Relaxed structures from a DFT study of Tl on Si's site at the 30° Shockley partial in Si (Fd-3m)

They can include metastable forms and reference structures, such as a clean host or a free molecule. Learned potentials proposed many of the starting structures, and made any amorphous part.

The defect in the dipole's cell (Si575Tl, charge -1), relaxed in r2SCAN:
576
Lattice="20.5541 -18.8822 0.9265 19.5229 18.8822 -0.7957 0 0 15.3992" pbc="T T T"
Si 11.99 6.634 -0.262
Si 12 9.006 -0.306
Si 27.567 9.826 -0.264
Si 16.5 5.889 -0.15
Si 25.381 6.676 -0.176
Si 25.361 9.024 -0.184
Si 14.234 9.808 -0.197
Si 14.258 12.178 -0.179
Si 16.551 3.533 -0.086
Si 23.225 3.533 -0.074
Si 23.172 5.885 -0.126
Si 18.725 6.67 -0.123
Si 18.706 9.026 -0.136
Si 20.93 9.809 -0.133
Si 20.94 12.166 -0.102
Si 16.504 12.952 -0.109
Si 23.16 12.953 -0.129
Si 23.197 15.308 -0.062
Si 21.018 2.742 -0.048
Si 16.593 15.31 -0.019
Si 18.825 16.107 -0.002
Si 12.38 -0.412 0.14
Si 18.914 -0.397 0.08
Si 14.552 0.388 0.066
Si 21.118 0.388 0.058
Si 12.422 -2.779 0.265
Si 25.725 -2.748 0.255
Si 28.091 -6.655 0.399
Si 10.289 -6.035 0.436
Si 10.285 -3.727 0.436
Si 30.325 -5.827 0.495
Si 30.315 -3.428 0.459
Si 8.049 -6.725 0.556
Si 5.881 -2.772 0.673
Si 32.601 -2.712 0.827
Si 5.954 -0.391 0.851
Si 3.79 0.411 0.944
Si 39.559 -0.406 1.074
Si 37.369 0.4 1.126
Si 4.065 2.766 1.164
Si 6.334 3.532 1.244
Si 32.826 -0.37 1.28
Si 6.378 5.897 1.319
Si 33.114 3.615 1.438
Si 33.132 5.951 1.483
Si 8.628 6.65 1.518
Si 30.904 2.876 1.65
Si 28.7 6.72 1.609
Si 28.688 9.057 1.632
Si 10.879 9.843 1.578
Si 9.188 -0.624 1.717
Si 10.951 2.692 1.681
Si 13.14 5.87 1.686
Si 26.499 5.911 1.742
Si 15.358 9.031 1.741
Si 24.253 9.805 1.75
Si 13.177 3.509 1.765
Si 26.54 3.563 1.793
Si 19.842 5.883 1.81
Si 15.369 6.668 1.761
Si 22.059 6.667 1.8
Si 22.038 9.02 1.788
Si 17.591 9.809 1.788
Si 17.608 12.169 1.818
Si 24.255 12.153 1.776
Si 19.839 12.954 1.834
Si 28.828 -0.374 1.932
Si 24.476 0.394 1.933
Si 17.679 2.744 1.861
Si 24.346 2.749 1.852
Si 19.895 3.528 1.865
Si 19.903 15.311 1.913
Si 22.124 16.109 1.891
Si 15.597 -0.403 2.039
Si 22.27 -0.397 1.975
Si 11.248 0.367 2.037
Si 17.8 0.392 2.001
Si 17.967 -16.113 2.099
Si 20.192 -15.317 2.081
Si 20.165 -3.534 2.116
Si 15.722 -2.756 2.125
Si 22.377 -2.75 2.123
Si 20.241 -12.96 2.152
Si 15.821 -12.156 2.206
Si 22.471 -12.176 2.168
Si 15.822 -9.808 2.231
Si 22.488 -9.816 2.196
Si 18.037 -9.026 2.193
Si 24.721 -9.036 2.242
Si 18.016 -6.673 2.179
Si 24.71 -6.673 2.22
Si 13.571 -5.906 2.243
Si 20.232 -5.889 2.169
Si 13.525 -3.554 2.191
Si 26.9 -3.52 2.211
Si 11.387 -9.064 2.35
Si 26.942 -5.885 2.297
Si 9.173 -2.883 2.328
Si 29.13 -2.703 2.311
Si 30.89 0.616 2.259
Si 29.202 -9.848 2.401
Si 11.376 -6.727 2.372
Si 31.448 -6.653 2.458
Si 6.944 -5.955 2.501
Si 6.966 -3.617 2.547
Si 33.698 -5.9 2.663
Si 33.742 -3.533 2.74
Si 7.259 0.367 2.698
Si 36.016 -2.773 2.822
Si 2.721 -0.404 2.864
Si 0.531 0.401 2.917
Si 36.291 -0.417 3.042
Si 34.124 0.383 3.134
Si 7.479 2.708 3.151
Si 34.198 2.765 3.311
Si 32.026 6.719 3.427
Si 9.749 3.434 3.536
Si 29.79 3.718 3.542
Si 9.754 5.826 3.477
Si 29.786 6.027 3.545
Si 11.992 9.033 3.533
Si 11.99 6.649 3.578
Si 27.582 9.812 3.586
Si 14.322 2.727 3.727
Si 27.649 2.775 3.71
Si 16.496 5.884 3.701
Si 23.18 5.887 3.722
Si 18.722 6.665 3.728
Si 25.386 6.691 3.671
Si 18.709 9.022 3.713
Si 25.365 9.036 3.666
Si 14.231 9.818 3.653
Si 20.932 9.808 3.717
Si 14.249 12.189 3.68
Si 20.948 12.165 3.746
Si 16.494 12.957 3.745
Si 23.171 12.953 3.719
Si 27.696 0.406 3.828
Si 21.022 2.746 3.8
Si 16.544 3.525 3.767
Si 23.23 3.533 3.773
Si 16.547 15.318 3.824
Si 23.229 15.31 3.782
Si 18.791 16.108 3.844
Si 18.952 -0.394 3.917
Si 25.523 -0.395 3.906
Si 14.441 0.38 3.948
Si 21.155 0.393 3.895
Si 21.278 -16.113 3.999
Si 16.882 -15.314 4.047
Si 23.52 -15.319 4.023
Si 19.041 -2.749 4.025
Si 12.227 -0.431 4.047
Si 16.917 -12.958 4.113
Si 23.577 -12.959 4.096
Si 19.137 -12.171 4.086
Si 19.146 -9.815 4.114
Si 21.369 -9.032 4.118
Si 21.35 -6.675 4.102
Si 16.902 -5.893 4.105
Si 23.576 -5.895 4.129
Si 16.838 -3.541 4.052
Si 23.519 -3.538 4.061
Si 12.416 -2.776 4.123
Si 25.742 -2.745 4.098
Si 25.82 -12.184 4.161
Si 12.507 -9.833 4.246
Si 25.845 -9.816 4.182
Si 14.712 -9.029 4.165
Si 14.692 -6.68 4.156
Si 28.093 -6.654 4.25
Si 28.086 -9.036 4.299
Si 10.246 -5.914 4.293
Si 10.226 -3.554 4.301
Si 30.341 -3.447 4.279
Si 8.047 -6.724 4.409
Si 30.334 -5.838 4.35
Si 5.929 -2.791 4.515
Si 6.136 -0.429 4.638
Si 32.629 -2.735 4.668
Si 3.93 0.394 4.747
Si 30.932 0.612 4.715
Si 32.984 -0.403 5.032
Si 39.493 -0.405 4.961
Si 37.298 0.396 5.027
Si 4.086 2.758 5.003
Si 6.349 3.522 5.077
Si 6.387 5.891 5.16
Si 33.131 3.612 5.257
Si 33.138 5.95 5.326
Si 30.93 2.865 5.373
Si 8.633 6.648 5.363
Si 10.877 9.844 5.432
Si 10.924 2.678 5.544
Si 13.132 5.857 5.527
Si 28.696 6.724 5.508
Si 28.687 9.06 5.507
Si 13.162 3.493 5.612
Si 26.532 3.567 5.626
Si 26.494 5.914 5.589
Si 15.361 6.661 5.609
Si 22.061 6.667 5.647
Si 15.356 9.026 5.587
Si 22.037 9.019 5.638
Si 17.59 9.805 5.633
Si 24.252 9.803 5.603
Si 24.251 12.15 5.633
Si 28.979 -0.353 5.683
Si 17.684 2.746 5.709
Si 24.34 2.75 5.705
Si 19.899 3.529 5.715
Si 19.845 5.883 5.659
Si 17.612 12.165 5.662
Si 19.843 12.953 5.677
Si 19.91 15.311 5.74
Si 22.134 16.109 5.721
Si 15.633 -0.403 5.847
Si 22.241 -0.398 5.849
Si 17.827 0.393 5.824
Si 24.437 0.396 5.825
Si 20.182 -15.317 5.937
Si 17.953 -16.116 5.958
Si 20.236 -12.96 6.005
Si 22.466 -12.172 6.021
Si 22.488 -9.812 6.047
Si 18.037 -9.026 6.044
Si 18.013 -6.674 6.033
Si 20.229 -5.891 6.021
Si 13.532 -3.557 6.042
Si 20.161 -3.536 5.958
Si 15.728 -2.756 5.971
Si 22.371 -2.752 5.958
Si 11.091 0.347 5.987
Si 15.825 -12.155 6.051
Si 15.822 -9.807 6.08
Si 24.722 -9.03 6.095
Si 24.716 -6.666 6.07
Si 13.576 -5.909 6.086
Si 26.951 -5.874 6.145
Si 26.914 -3.505 6.057
Si 29.158 -2.69 6.113
Si 11.387 -9.065 6.175
Si 11.379 -6.73 6.173
Si 29.203 -9.85 6.252
Si 31.441 -6.651 6.327
Si 9.147 -2.874 6.308
Si 6.938 -5.958 6.357
Si 6.948 -3.621 6.428
Si 33.689 -5.894 6.528
Si 33.725 -3.524 6.622
Si 35.994 -2.765 6.685
Si 2.782 -0.403 6.657
Si 0.589 0.4 6.723
Si 7.094 0.394 6.652
Si 36.15 -0.4 6.94
Si 9.143 -0.621 6.963
Si 7.449 2.723 7.021
Si 33.939 0.418 7.051
Si 34.155 2.781 7.169
Si 9.747 5.827 7.33
Si 32.028 6.72 7.272
Si 9.733 3.44 7.391
Si 29.85 3.544 7.381
Si 29.831 5.905 7.387
Si 11.991 6.631 7.42
Si 12.002 9.002 7.369
Si 27.567 9.825 7.437
Si 27.646 2.794 7.538
Si 16.5 5.889 7.549
Si 25.382 6.675 7.525
Si 25.362 9.023 7.517
Si 14.233 9.812 7.499
Si 14.254 12.183 7.53
Si 27.828 0.461 7.602
Si 14.332 2.734 7.574
Si 16.551 3.533 7.614
Si 23.226 3.533 7.626
Si 23.172 5.885 7.575
Si 18.725 6.67 7.577
Si 18.706 9.027 7.564
Si 20.93 9.809 7.567
Si 20.94 12.166 7.597
Si 16.502 12.953 7.586
Si 23.159 12.953 7.571
Si 16.59 15.312 7.649
Si 23.197 15.309 7.637
Si 25.627 -0.389 7.72
Si 21.018 2.742 7.652
Si 18.823 16.106 7.676
Si 21.291 -16.114 7.84
Si 12.381 -0.412 7.84
Si 18.914 -0.397 7.78
Si 14.552 0.388 7.767
Si 21.118 0.388 7.758
Si 16.859 -15.319 7.901
Si 23.531 -15.322 7.862
Si 23.582 -12.962 7.939
Si 19.129 -12.174 7.937
Si 16.84 -3.538 7.905
Si 23.503 -3.533 7.894
Si 19.046 -2.75 7.878
Si 25.717 -2.745 7.927
Si 16.907 -12.961 7.964
Si 25.825 -12.191 8.005
Si 19.144 -9.817 7.964
Si 25.847 -9.821 8.03
Si 14.707 -9.033 8.016
Si 21.368 -9.032 7.968
Si 14.683 -6.683 8.009
Si 21.355 -6.675 7.951
Si 16.894 -5.892 7.957
Si 23.58 -5.892 7.979
Si 12.422 -2.779 7.967
Si 12.493 -9.817 8.095
Si 28.085 -9.038 8.149
Si 28.089 -6.655 8.103
Si 10.289 -6.035 8.137
Si 10.286 -3.727 8.139
Si 30.309 -3.427 8.112
Si 30.322 -5.827 8.216
Si 8.049 -6.726 8.257
Si 5.881 -2.772 8.373
Si 32.591 -2.718 8.554
Si 5.954 -0.391 8.55
Si 3.789 0.41 8.642
Si 39.555 -0.407 8.766
Si 37.364 0.398 8.822
Si 4.064 2.764 8.863
Si 6.333 3.529 8.942
Si 32.816 -0.375 8.994
Si 6.377 5.893 9.018
Si 33.109 3.614 9.132
Si 33.13 5.95 9.179
Si 8.626 6.647 9.216
Si 28.701 6.717 9.31
Si 28.688 9.055 9.333
Si 10.892 9.812 9.257
Si 9.187 -0.624 9.418
Si 10.951 2.693 9.38
Si 30.904 2.866 9.355
Si 13.138 5.875 9.38
Si 26.503 5.9 9.438
Si 15.356 9.031 9.438
Si 24.349 2.747 9.55
Si 13.175 3.513 9.461
Si 26.548 3.548 9.488
Si 19.842 5.883 9.511
Si 15.367 6.669 9.459
Si 22.059 6.667 9.501
Si 22.037 9.02 9.489
Si 17.588 9.812 9.485
Si 24.253 9.803 9.451
Si 17.607 12.172 9.516
Si 24.254 12.152 9.477
Si 19.837 12.955 9.531
Si 28.795 -0.328 9.593
Si 24.479 0.393 9.635
Si 17.68 2.745 9.562
Si 19.897 3.528 9.567
Si 19.893 15.313 9.603
Si 22.117 16.109 9.586
Si 15.598 -0.401 9.741
Si 22.274 -0.398 9.674
Si 11.248 0.367 9.737
Si 17.802 0.392 9.702
Si 17.965 -16.115 9.796
Si 20.19 -15.319 9.779
Si 20.177 -3.533 9.812
Si 15.725 -2.755 9.827
Si 22.394 -2.752 9.815
Si 20.24 -12.961 9.85
Si 15.82 -12.157 9.905
Si 22.469 -12.178 9.867
Si 15.822 -9.808 9.93
Si 22.486 -9.817 9.895
Si 18.038 -9.026 9.892
Si 24.718 -9.039 9.943
Si 18.017 -6.673 9.879
Si 24.714 -6.674 9.921
Si 13.571 -5.906 9.943
Si 20.234 -5.889 9.869
Si 13.527 -3.553 9.892
Si 26.857 -3.516 9.875
Si 29.023 -2.633 9.858
Si 11.387 -9.065 10.05
Si 26.945 -5.884 10.001
Si 9.171 -2.884 10.029
Si 30.878 0.604 9.969
Si 29.203 -9.854 10.102
Si 11.376 -6.728 10.072
Si 31.457 -6.703 10.158
Si 6.943 -5.955 10.201
Si 6.963 -3.617 10.248
Si 33.694 -5.897 10.373
Si 33.789 -3.526 10.449
Si 7.258 0.366 10.399
Si 36.048 -2.777 10.498
Si 2.718 -0.405 10.561
Si 0.526 0.397 10.614
Si 36.293 -0.418 10.738
Si 34.135 0.407 10.826
Si 7.478 2.707 10.851
Si 34.203 2.78 11.004
Si 32.027 6.717 11.126
Si 9.748 3.434 11.236
Si 29.793 3.713 11.247
Si 9.753 5.825 11.177
Si 29.787 6.022 11.246
Si 11.993 9.025 11.233
Si 11.991 6.647 11.278
Si 27.582 9.811 11.286
Si 14.319 2.734 11.427
Si 27.652 2.769 11.416
Si 16.494 5.885 11.4
Si 23.181 5.885 11.422
Si 18.72 6.667 11.428
Si 25.391 6.68 11.371
Si 18.705 9.025 11.412
Si 25.367 9.028 11.365
Si 14.23 9.815 11.352
Si 20.93 9.81 11.416
Si 14.253 12.185 11.379
Si 20.945 12.168 11.445
Si 16.496 12.958 11.444
Si 23.168 12.954 11.418
Si 27.701 0.403 11.538
Si 21.027 2.744 11.499
Si 16.544 3.527 11.466
Si 23.235 3.531 11.474
Si 16.554 15.319 11.522
Si 23.219 15.311 11.482
Si 18.793 16.106 11.544
Si 18.956 -0.395 11.617
Si 25.527 -0.395 11.609
Si 14.44 0.384 11.648
Si 21.161 0.39 11.596
Si 21.273 -16.118 11.697
Si 16.887 -15.307 11.745
Si 23.513 -15.327 11.722
Si 19.054 -2.749 11.725
Si 12.227 -0.429 11.747
Si 16.92 -12.953 11.812
Si 23.569 -12.971 11.795
Si 19.139 -12.169 11.785
Si 19.148 -9.813 11.814
Si 21.371 -9.03 11.818
Si 21.354 -6.673 11.802
Si 16.903 -5.892 11.805
Si 23.58 -5.893 11.83
Si 16.848 -3.54 11.751
Si 23.53 -3.536 11.764
Si 12.416 -2.775 11.823
Si 25.751 -2.742 11.8
Si 25.808 -12.202 11.86
Si 12.508 -9.835 11.945
Si 25.83 -9.842 11.881
Si 14.713 -9.029 11.865
Si 14.694 -6.681 11.856
Tl 30.372 -3.427 11.918
Si 28.061 -9.066 11.998
Si 28.085 -6.701 11.952
Si 10.245 -5.915 11.994
Si 10.226 -3.554 12.001
Si 8.046 -6.725 12.108
Si 30.332 -5.999 12.055
Si 5.921 -2.791 12.215
Si 6.133 -0.429 12.337
Si 32.8 -2.677 12.403
Si 3.926 0.392 12.446
Si 30.94 0.586 12.427
Si 33.033 -0.361 12.742
Si 39.494 -0.407 12.66
Si 37.301 0.396 12.725
Si 4.083 2.756 12.703
Si 6.346 3.519 12.777
Si 6.385 5.886 12.86
Si 33.131 3.61 12.958
Si 33.138 5.947 13.026
Si 30.931 2.847 13.073
Si 8.631 6.644 13.064
Si 10.923 2.68 13.244
Si 13.128 5.865 13.234
Si 28.696 6.722 13.208
Si 28.688 9.058 13.206
Si 10.886 9.814 13.151
Si 13.16 3.499 13.315
Si 26.539 3.555 13.338
Si 26.497 5.905 13.293
Si 15.361 6.661 13.31
Si 22.061 6.666 13.346
Si 15.355 9.025 13.287
Si 22.037 9.019 13.336
Si 17.589 9.807 13.334
Si 24.252 9.801 13.3
Si 24.25 12.149 13.331
Si 28.972 -0.348 13.416
Si 17.684 2.746 13.408
Si 24.344 2.747 13.408
Si 19.9 3.529 13.413
Si 19.844 5.884 13.357
Si 17.612 12.167 13.362
Si 19.842 12.954 13.379
Si 19.901 15.312 13.448
Si 22.128 16.109 13.426
Si 15.633 -0.402 13.545
Si 17.828 0.393 13.522
Si 24.444 0.393 13.53
Si 20.181 -15.318 13.637
Si 22.247 -0.399 13.553
Si 17.953 -16.116 13.656
Si 20.236 -12.96 13.704
Si 22.465 -12.173 13.72
Si 22.488 -9.812 13.747
Si 18.039 -9.025 13.744
Si 18.015 -6.673 13.732
Si 20.232 -5.889 13.72
Si 13.534 -3.557 13.74
Si 20.173 -3.535 13.662
Si 15.73 -2.755 13.668
Si 22.387 -2.753 13.668
Si 11.09 0.349 13.687
Si 15.825 -12.155 13.751
Si 15.823 -9.807 13.78
Si 24.721 -9.031 13.793
Si 24.722 -6.665 13.77
Si 13.576 -5.909 13.785
Si 26.957 -5.873 13.84
Si 26.898 -3.499 13.785
Si 11.388 -9.067 13.874
Si 11.38 -6.731 13.873
Si 29.202 -9.858 13.951
Si 31.45 -6.7 14.027
Si 9.145 -2.873 14.006
Si 29.077 -2.638 13.953
Si 6.937 -5.958 14.056
Si 6.945 -3.621 14.126
Si 33.69 -5.898 14.223
Si 33.79 -3.527 14.334
Si 36.035 -2.77 14.411
Si 2.78 -0.403 14.359
Si 0.588 0.399 14.424
Si 7.092 0.394 14.352
Si 36.163 -0.399 14.644
Si 9.143 -0.621 14.661
Si 7.449 2.723 14.722
Si 33.966 0.448 14.756
Si 34.167 2.801 14.875
Si 9.746 5.827 15.032
Si 32.029 6.717 14.973
Si 9.733 3.44 15.093
Si 29.847 3.544 15.076
Si 29.831 5.905 15.087
Si 27.842 0.45 15.332
Si 14.332 2.735 15.273
Si 27.647 2.789 15.267
Si 25.636 -0.393 15.428
Si 21.29 -16.114 15.54
Si 16.869 -15.309 15.603
Si 23.53 -15.322 15.562
Si 23.582 -12.962 15.639
Si 19.133 -12.17 15.638
Si 16.839 -3.539 15.602
Si 23.507 -3.531 15.623
Si 19.046 -2.75 15.576
Si 16.912 -12.954 15.664
Si 25.825 -12.191 15.704
Si 19.147 -9.814 15.665
Si 25.847 -9.821 15.728
Si 14.707 -9.033 15.715
Si 21.37 -9.03 15.669
Si 14.683 -6.684 15.708
Si 21.356 -6.673 15.651
Si 16.894 -5.892 15.656
Si 23.581 -5.89 15.677
Si 12.493 -9.819 15.795
Si 28.086 -9.037 15.846
